Simulation summary

CaIrPd (Imma) was studied in LAK (remark: doubtful: it includes the strain energy of another functional's geometry), where its ΔE$_f$ equals -0.5 eV per atom.